NaTl4Br3I2 (C2/m) / GGA-PBEsol / total (electronic + ionic) dielectric constant 16